First-principles data

At the r²SCAN level, an O atom (bonded to 2 In, 1 Ga and 1 Zn; 2.43 Å from the defect) at interstitial H (charge +1; as a hydroxyl; nearest metals Zn at 2.4 Å, Zn at 2.4 Å, In at 2.5 Å, Ga at 2.6 Å and Ga at 2.9 Å) in a-InGaZnO4 model prepared by cooling at 3 K/ps (remark: such values missed their lab check; a learned potential made the glass; includes a lasting rearrangement of the glass) shows a quadrupole coupling C_Q of ¹⁷O of -1.86 MHz and a field-gradient asymmetry η of 0.61.